First-principles data

Sn on the Hf site (Sn_Hf) in monoclinic hafnium oxide (spin magnetic moments of 0 and 1 μB in charge states 0 and -1, respectively) was studied in DFT (r2SCAN) (remark: one charge is never the lowest (negative U)), where its configuration coordinate displacement ΔQ for the 0/-1 transition equals 1.90 amu^½ Å and its largest atomic displacement between the 0 and -1 charge states equals 0.17 Å. Within hybrid DFT (HSE06), the B interstitial (B_i) in 4H-silicon carbide (P63mc) (net magnetization 0 μB (q = +3), 1 μB (q = +2), metastable geometry for q = +3) is found to have a configuration coordinate displacement ΔQ for the +3/+2 transition of 0.81 amu^½ Å and a largest atomic displacement between the +3 and +2 charge states of 0.13 Å. Al on the Si site (Al_Si) in β-silicon nitride (spin magnetic moments of 1 and 0 μB in charge states 0 and -1, respectively) was studied in HISS, where its configuration coordinate displacement ΔQ for the 0/-1 transition equals 1.18 amu^½ Å and its largest atomic displacement between the 0 and -1 charge states equals 0.11 Å.